Simulation summary

Within SevenNet-l3i5 (machine-learned potential), tetragonal FePt₂Ni (P4/mmm) is found to have a formation energy per atom of -0.22 eV atom⁻¹.

hexagonal Ti₂NAs (P6₃/mmc) was studied in PBEsol, where its formation energy per atom equals -1.44 eV atom⁻¹.

Within LDA, tetragonal NaLiSeO₄ (I-4) (remark: doubtful: it relaxed to a cell whose proportions differ from the given one's by over 8%) is found to have a formation energy per atom of -1.47 eV atom⁻¹.

Within HSE06, rhombohedral In₄BSb₅ (R3m) is found to have a formation energy per atom of 0.08 eV atom⁻¹.